Computed values

Crystal & System & Theory & Remark & Result \\
\hline
amorphous indium-gallium oxide (1:2 In:Ga) & O atom (bonded to 2 In and 1 Ga; 2.70 Å from the defect) at interstitial H (charge -1; as a hydroxyl; nearest metals Ga at 2.4 Å, Ga at 2.5 Å, Ga at 2.7 Å, Ga at 2.8 Å and In at 3.2 Å) & r2SCAN & not checked against measurements; a learned potential made the glass; it may ionize in a larger cell; metals trap two of the electrons, and in HSE06 such forms are almost never as stable as charge +1; without the cell's charged background, about 0.2 eV higher per unit of positive charge; with the core hole its sign may differ & initial-state contribution to the O 1s binding energy shift from the average over O atoms in the defect-free film -0.53 eV; initial-state chemical shift of the O 1s XPS binding energy from the same atom's defect-free value -0.33 eV \\
dissociation of adsorbed AlH$_{3}$(N(CH$_{3}$)$_{3}$) into adsorbed AlH$_{3}$ and adsorbed N(CH$_{3}$)$_{3}$ on Ru(0001) with 13.8 Al nm⁻² preadsorbed & supercell area of 1.02 nm² & harmonic transition-state theory on optB88-vdW//rev-vdW-DF2 & the same calculation in rev-vdW-DF2 missed its lab check on clean surfaces' barriers; the surface itself rearranges; no saddle, as the path falls straight to the products; may be too fast, as any rise to the separated fragments isn't counted & base-10 logarithm of the reactive sticking coefficient at 300 °C -0.2 \\
reaction of [Zr(OH)$_{2}$(H$_{2}$O)$_{6}$]²⁺ with C$_{6}$H$_{6}$O in water to give [Zr(C$_{6}$H$_{5}$O)(OH)(H$_{2}$O)$_{6}$]²⁺ and H$_{2}$O & ligand, in any protonation state: phenolate & ωB97M-V/SMD//B3LYP-D4 with 12 explicit outer waters & not checked against measurements, and ωB97M-V/SMD's mean absolute error on binding constants is 2.5 log units & common logarithm of the reaction equilibrium constant at 25 °C 1.0; standard free energy of reaction (ΔG°_r, 25 °C) -5.6 kJ mol⁻¹ \\
SiO$_{2}$(101) (α-cristobalite, 4.9 single silanols/nm²) & band of the bend of OH bonded to Si (mixed with the Si-O stretch of OH bonded to Si; motion of the slab's own bonds; the lower in wavenumber of 2 such; 2 modes per cell) at the reacting site before the step O-HfCl3* + glycol → O-HfCl2(OCH2CH2OH)* + HCl (earlier: HfCl4 binds at O-H and loses Cl as HCl), 1.6 nm² surface cell & rev-vdW-DF2 & not checked against measurements; less sure, as it couples to atoms that were held & infrared intensity per cell for polarization perpendicular to the surface 50 km/mol \\
a-In–Ga–Zn–O with cation ratio In:Ga:Zn = 3:1:1 & In atom (bonded to 6 O; 3.98 Å from the defect) at an O vacancy holding two H (charge +2; as one H on metal and a hydroxyl; the missing O was bonded to 2 In and 1 Ga; nearest metals Ga at 1.7 Å, In at 2.3 Å, In at 2.9 Å, In at 3.3 Å and Zn at 3.4 Å) & r2SCAN & such values missed their lab check, which had only other elements; a learned potential made the glass; includes a lasting rearrangement of the glass & indium-115 quadrupolar coupling C_Q 177 MHz; EFG tensor asymmetry 0.34 \\
amorphous In-Zn oxide (In:Zn = 1:3) & O atom (bonded to 1 In and 3 Zn; 3.03 Å from the defect) at interstitial H (charge +1; as a hydroxyl; nearest metals Zn at 2.3 Å, Zn at 2.4 Å, In at 2.7 Å, Zn at 2.9 Å and Zn at 3.2 Å) & r2SCAN & not checked against measurements; a learned potential made the glass; includes a lasting rearrangement of the glass; without the cell's charged background, about 0.2 eV higher per unit of positive charge; with the core hole its sign may differ & initial-state contribution to the O 1s binding energy shift from the average over O atoms in the defect-free film 0.42 eV; initial-state chemical shift of the O 1s XPS binding energy from the same atom's defect-free value 0.15 eV \\
phosphosilicate glass with one P to eight Si (modelled as Si32P4O74) & reaction Si-O + CH3OH → Si-OCH3 + H-O of one molecule with one Si-O bond, at one 1.63 Å bond picked for a low transition state, with the attacked Si bonded to 4 O, and the leaving O to 1 P and 1 Si at an angle of 155° to the bond, with the molecule beside it, before it reacts & r²SCAN+rVV10 & the glass is a bond-switching model & internuclear distance r between the attacked silicon and the leaving oxygen 1.72 Å; internuclear distance r between the attacked silicon and the oxygen of the attacking molecule 2.01 Å; distance between the O of the molecule and the transferred H 0.99 Å; distance of the transferred hydrogen atom from the leaving oxygen atom 2.33 Å \\
a-In–Ga–Zn–O with cation ratio In:Ga:Zn = 2:1:1 & O atom (bonded to 2 In and 2 Zn; 2.74 Å from the defect) at an O vacancy with one H 2.9 Å away (charge -1; as H on metal; the missing O was bonded to 2 In, 1 Ga and 1 Zn; the metals nearest to the vacant site are Ga at 1.6 Å, In at 1.9 Å, Zn at 2.3 Å, In at 2.3 Å and Zn at 3.0 Å) & r2SCAN & not checked against measurements; a learned potential made the glass; it may ionize in a larger cell; metals trap two of the electrons, and in HSE06 such forms are almost never as stable as charge +1; without the cell's charged background, about 0.2 eV higher per unit of positive charge; with the core hole its sign may differ & initial-state contribution to the O 1s binding energy shift from the average over O atoms in the defect-free film -0.48 eV; initial-state chemical shift of the O 1s XPS binding energy from the same atom's defect-free value 0.17 eV \\
polar orthorhombic (Pca21) HfO2 with Se on 1.56% of the anion sites & stress-free, Hf32O63Se cell, uniform polarization reversal with the polar and spacer layers swapping roles & LDA & not checked against measurements & ΔE$_{sw}$ (switching barrier) 116.0 meV per formula unit; energy difference between the reversed and initial states at fixed dopant positions 29.6 meV per formula unit; spontaneous polarisation along c, taken as half the switched charge 55.4 μC cm⁻² \\
amorphous In-Ga-Zn oxide (In:Ga:Zn = 2:1:2) & In atom (neighbours O at 2.03, 2.06, 2.18, 2.19 and 2.58 Å; nearest metal In at 3.18 Å; 2.13 Å from the defect) at an O vacancy with one H 3.6 Å away (charge 0; as H on metal; the missing O was bonded to 1 In, 1 Ga and 1 Zn; the metals nearest to the vacant site are In at 1.9 Å, In at 2.0 Å, In at 2.1 Å, In at 3.3 Å and In at 3.8 Å) & r2SCAN & not checked against measurements; a learned potential made the glass; this method's Ga and In couplings were 30 to 70% too small in two measured radicals; the isotropic part lacks core polarization; this form is never the stable one in HSE06 & isotropic hyperfine constant A$_{iso}$ of ¹¹⁵In 199 MHz; ¹¹⁵In hyperfine coupling tensor principal component (smallest in magnitude) 188 MHz; intermediate-magnitude principal value of the ¹¹⁵In hyperfine tensor 191 MHz; A$_{max}$(¹¹⁵In) (hyperfine principal value of largest magnitude) 218 MHz \\
a-In–Ga–Zn–O with cation ratio In:Ga:Zn = 1:3:6 & Ga atom (with a share of the trapped electrons; neighbours O at 1.86, 1.87 and 1.96 Å; nearest metal Zn at 2.46 Å; 1.39 Å from the defect) at an O vacancy (charge 0; the missing O was bonded to 1 Ga and 3 Zn; nearest metals Ga at 1.4 Å, Zn at 1.7 Å, Zn at 1.8 Å, Zn at 2.5 Å and Zn at 3.5 Å) & r2SCAN & such values missed their lab check; a learned potential made the glass & gallium-71 quadrupolar coupling C_Q -17.9 MHz; EFG tensor asymmetry 0.69 \\
baddeleyite-type HfO$_{2}$ & Sn$_{\mathrm{Hf}}$–Ba$_{\mathrm{Hf}}$ center, charge state -2 & r2SCAN & - & O Bader charge (one atom, 1.1 Å from the defect center) -1.30 e; O Bader charge (one atom, 2.1 Å from the defect center) -1.32 e; O Bader charge (one atom, 2.2 Å from the defect center) -1.31 e; O Bader charge (one atom, 2.8 Å from the defect center) -1.33 e; 2-atom average of the Hf net atomic charge (Bader) at 3.0 Å from the defect center 2.62 e; O Bader charge (one atom, 3.1 Å from the defect center) -1.36 e \\